Simulation summary

When SiBrCl2* dissociation to SiBrCl* and Cl* on C54-phase TiSi2(131) with mixed Si/Ti termination (indexed with a < b < c) is calculated with harmonic transition-state theory on RPBE//rev-vdW-DF2, the log10 of the forward rate coefficient in s⁻¹ at 200 °C is 10.7, the log10 of the forward rate coefficient in s⁻¹ at 300 °C is 11.0, the log10 of the forward rate coefficient in s⁻¹ at 400 °C is 11.2 and the common logarithm of the rate constant of the back reaction in s⁻¹ per site, at 300 °C and unit coverages is 0.7. When interstitial hydrogen in amorphous indium gallium zinc oxide (In:Ga:Zn = 2:1:3) (simulation cell of 162 atoms, sample ID 6, Fermi level at the conduction band bottom, energies vs. ½H2) is calculated with HSE06 (relaxed in HSE06) (remark: a learned potential made the glass; the activation energy is too high, to judge by measurements), the combined formation (lowest) and long-range migration energy, E_f + Eb, in the +1 charge state is 0.12 eV. When the reaction in water in which H2O2, acting with HF, oxidizes the Ge–Si bond of Ge(SiH3)(OH)2-SiH3 (a molecular model of SiGe) (3 more explicit waters, c(etchant) = 1 mol/L, etchant preassembled, oxidation in multiple steps) is calculated with ωB97M-V/C-PCM//B3LYP-D4 (remark: this method missed its lab check), the Gibbs energy of the third intermediate relative to the separated reactants (with the bond broken and nothing in its place, 25 °C) is 2.9 kJ/mol, the Gibbs energy of the fourth intermediate relative to the separated reactants (with the bond broken and nothing in its place, 25 °C) is 0.6 kJ/mol, the Gibbs energy of the fifth transition state relative to the separated reactants (Ge-O forms and O-O breaks, 25 °C) is 45.1 kJ/mol and the ΔGPC relative to isolated reactants (T = 25 °C) is -447.4 kJ/mol. We ran PBEsol + dilute-defect thermodynamics on Pd on Si's site in Pd2Si (P-62m) (the 1b Si site) (remark: not checked against measurements; the crystal distorts easily, so it may depend on the cell; a host atom left its site as it relaxed; may depend on the cell's size) and found that its effective defect formation energy in the stoichiometric compound at low temperature is 3.49 eV. When the initial uptake of tetrakis(dimethylamido)hafnium with no inhibitor on bare NiAl(110) versus amorphous HfO2 with 6.7 OH per nm² (precursor at 10 Pa) is calculated with transition-state theory on rev-vdW-DF2//r²SCAN+rVV10 (no better than guessing on published processes) (remark: this method missed its lab check on sticking probabilities; first steps on ideal surfaces, not a film's selectivity; one patch of a glass that a learned potential made; this approach missed its lab check on selectivity; uptake on NiAl(110) may be too high), the log10 of the uptake rate on NiAl(110) over that on HfO2 at 150 °C is 0.0, the log10 of the uptake rate on NiAl(110) over that on HfO2 at 250 °C is -0.1 and the log10 of the uptake rate on NiAl(110) over that on HfO2 at 350 °C is -1.1. When 3-hexyne adsorbed on m-ZrO2(-111) hydroxylated with 4.5 bridging OH nm⁻² (supercell area of 1.33 nm²) is calculated with transition-state theory on optB88-vdW//r²SCAN+rVV10 (remark: not checked against measurements), the molecular desorption activation energy from the local Arrhenius slope at 250 °C is 0.78 eV, the lg(k_des/s⁻¹), molecular desorption, T = 150 °C is 7.7, the lg(k_des/s⁻¹), molecular desorption, T = 250 °C is 9.5, the lg(k_des/s⁻¹), molecular desorption, T = 350 °C is 10.7 and the lg(k_des/s⁻¹), molecular desorption, T = 450 °C is 11.6. We ran detailed balance with unit sticking on rev-vdW-DF2 on MoOBr2/Mo(111) (remark: this method missed its lab check on binding energies) and found that its log10(kd/s⁻¹) for desorption at 200 °C is -51.1, its log10(kd/s⁻¹) for desorption at 300 °C is -38.9 and its log10(kd/s⁻¹) for desorption at 400 °C is -30.3. When a chlorine interstitial in Ru (No. 194) (at 1 bar Cl2, assuming no compound formation) is calculated with DFT-r2SCAN (remark: not checked against measurements; the small cell strains the interstitial, raising its energy), the log₁₀ solubility of Cl (Cl/host atomic ratio) at 100 °C is -97.6, the log₁₀ solubility of Cl (Cl/host atomic ratio) at 400 °C is -56.3 and the log₁₀ solubility of Cl (Cl/host atomic ratio) at 800 °C is -37.1.